Computed values

InSbSeTe2 in No. 160, isolated sheet, 2L
functional: HSE06@PBE
remark: doubtful
electron affinity (EA): 4.13 eV